{"compound": "a free-standing (001) film of 6 cation layers cut from polar orthorhombic (Pca21) Hf0.5Zr0.5O2", "system": "polar axis c, Hf and Zr in alternate planes, with 1 NH3 taken up on each face per 26 Å² cell, faces named by its polarization as cut", "method": "HSE06 on r2SCAN+rVV10 geometries", "remark": "not checked against measurements; the film left that phase as it relaxed, and what it became depends on the search; sensitive to the arrangement of H; the k-mesh can miss a band edge", "ionisation energy (polarization's positive face) [eV]": 6.12, "ionisation energy (polarization's negative face) [eV]": 6.11, "electron affinity (polarization's positive face) [eV]": 1.16, "electron affinity (polarization's negative face) [eV]": 1.15, "theoretical band gap (counting any surface states) [eV]": 4.96}
{"compound": "a free-standing (100) film of 6 cation layers cut from polar orthorhombic (Pca21) ZrO2", "system": "polar axis c, with 1 NH3 taken up on each face per 26 Å² cell", "method": "one-shot HSE06 on r2SCAN+rVV10 orbitals and geometries", "remark": "this method missed its lab check; sensitive to the arrangement of H; the k-mesh can miss a band edge", "ionisation energy (from the bulk band edge, mean of both faces) [eV]": 7.44}
{"compound": "free-standing (011) slab of polar orthorhombic (Pca21) HfO2 with 4 cation layers", "system": "polar axis c, with 1 × (F⁻ added on the positive face and O replaced by F on the negative face) per 37 Å² cell", "method": "one-shot HSE06 on r2SCAN+rVV10 orbitals and geometries", "remark": "this method missed its lab check; the k-mesh can miss a band edge", "ionisation energy (from the bulk band edge, polarization's positive face) [eV]": 9.39, "ionisation energy (from the bulk band edge, polarization's negative face) [eV]": 7.50}